crystal, symmetry, case, functional, remark, formation enthalpy [eV]
rhombohedral TaSe2H, R3m, "V_Ta×, 28-atom supercell, elemental reference states", TPSS, doubtful: it includes the strain energy of another functional's geometry, 7.41
cubic LiBa4Ta3O12, Im-3m, "V_O× (5-fold site), 40-atom supercell, elemental reference states", SevenNet-0 (machine-learned potential), -, 4.76
tetragonal Sr2CaZn3Sn4, P-4m2, "Zn_Sn× (site 2 of 3), 30-atom supercell, elemental reference states", MS-B86bl, doubtful: it includes the strain energy of another functional's geometry, 0.37
monoclinic Cs2KCdF6, C2/m, "K_Cs×, 30-atom supercell, elemental reference states", GGA-PBEsol, -, 0.29
hexagonal Y3O, P6322, "V_O×, 24-atom host supercell, Y-rich regime", HSE, doubtful: it includes the strain energy of another functional's geometry, -0.04
tetragonal CrPd6Sn, P4/mmm, "Cr_Sn×, 32-atom supercell, elemental reference states", BEEF-vdW, doubtful: it includes the strain energy of another functional's geometry, 1.40
tetragonal La4BiTe7, P-4m2, "Bi_Te× (site 4 of 5), 24-atom supercell, elemental reference states", r²SCAN+SOC, doubtful: it includes the strain energy of another functional's geometry, 1.92
rhombohedral In4Ga3N7, R3m, "In_Ga× (site 1 of 3), 42-atom supercell, elemental reference states", r²SCAN, -, 0.76